{"compound": "tetragonal K₃SiF₇", "space_group": "P4/mbm", "method": "r2SCAN", "r2SCAN band gap without spin-orbit coupling [eV]": 7.16}
{"compound": "monoclinic Rh₃Ca₂O₈", "space_group": "C2/m", "method": "r2SCAN", "me*[010] [m_e]": 4.0, "me* at 10° from c [m_e]": 6.3, "electron mass in a direction 10° away from the perpendicular to the b–c plane [m_e]": 15}
{"compound": "orthorhombic NaCs₂Cl₃", "space_group": "Cmcm", "method": "r2SCAN+rVV10", "electron effective mass [m_e]": 0.45}
{"compound": "rhombohedral CoK₂Br₆", "space_group": "R3̄m", "method": "r2SCAN+U+rVV10", "interband part of Im ε(ω) at a photon energy of 0.5 eV": 12, "interband part of Im ε(ω) at a photon energy of 0.75 eV": 16, "interband part of Im ε(ω) at a photon energy of 1 eV": 9.6, "interband part of Im ε(ω) at a photon energy of 1.25 eV": 2.8, "interband part of Im ε(ω) at a photon energy of 1.5 eV": 1.1, "interband part of Im ε(ω) at a photon energy of 2 eV": 0.64}